r2SCAN run on non-crystalline In–Ga–Zn oxide with [In]:[Ga]:[Zn] = 1:1:2, O atom (bonded to 2 In and 2 Zn; 2.58 Å from the defect) at an O vacancy with one H 4.8 Å away (charge -1; as H on metal; the missing O was bonded to 1 In and 2 Zn; the metals nearest to the vacant site are In at 1.4 Å, Zn at 2.0 Å, Zn at 2.5 Å, Zn at 3.1 Å and Zn at 3.3 Å) (remark: such values missed their lab check; a learned potential made the glass; metals trap two of the electrons, and in HSE06 such forms are almost never as stable as charge +1) finished: quadrupole coupling C_Q of ¹⁷O = 2.00 MHz, field-gradient asymmetry η = 0.82
HSE06 run on Al7BN8 [Cm], interstitial W atom (W(i)), an ordered alloy (remark: a lower state may be missing; this method missed its lab check on levels) finished: zero phonon line (electron capture at charge +1) = 2.76 eV, relaxation energy (electron capture at charge +1) = 0.76 eV, mean phonon energy (electron capture at charge +1) = 103 meV, lower bound on the Huang Rhys factor (electron capture at charge +1) = 7.4, classical barrier to nonradiative capture (electron capture at charge +1) = 1.31 eV, emission peak if radiative (electron capture at charge +1) = 2.00 eV